Simulation summary

When the decomposition of MoO2Cl2* into MoO2Cl* and Cl* over the Mo/Si-terminated (110) facet of MoSi2 in its tetragonal phase is calculated with optB88-vdW//rev-vdW-DF2 (remark: this method puts whole depositions too far uphill), the ΔE of reaction with adsorbates at infinite separation is 0.08 eV.
We ran RPBE + transition-state theory with r2SCAN vibrations on Al3Sc (Pm-3m) (stoichiometric crystal) (remark: the same calculation in r2SCAN missed its lab check on diffusion in compounds; a lower path may exist) and found that its activation energy for net-transport (not tracer) diffusion of Al at 300 °C is 1.98 eV, its log₁₀(D / cm² s⁻¹) for net Al transport at 100 °C (non-tracer) is -28.3, its log₁₀(D / cm² s⁻¹) for net Al transport at 300 °C (non-tracer) is -18.9 and its log₁₀(D / cm² s⁻¹) for net Al transport at 400 °C (non-tracer) is -16.3.
We ran r2SCAN ΔSCF on r2SCAN+rVV10 geometries on a Cl atom (in ClH2HfO2; bonded to Hf; accepting an H bond from O) of the adsorbed product of the step O-HfCl2(OH)* + H2O → O-HfCl(OH)2* + HCl (earlier: HfCl4 binds at O-H and loses Cl as HCl, then H2O replaces the grafted group's Cl with OH, releasing HCl) on α-cristobalite SiO2(101) surface with 4.9 single silanol groups per nm² (coverage 0.61 per nm²) (remark: not checked against measurements; the product may have lower forms) and found that its Cl 2p3/2 binding energy shift relative to Cl bonded to Hf in gas-phase HfCl4 is -1.20 eV, its ΔBE_initial(Cl 2p3/2) vs. Cl bonded to Hf in HfCl4(g) is -0.68 eV and its final-state relaxation contribution to the Cl 2p3/2 chemical shift from chlorine bonded to hafnium in the free HfCl4 molecule is -0.52 eV.
We ran ωB97M-V//ωB97X-D3(BJ) on gaseous ZrF3(CO) (name: carbonyltrifluorozirconium) (remark: not checked against measurements) and found that its adiabatic ionization energy is 7.13 eV.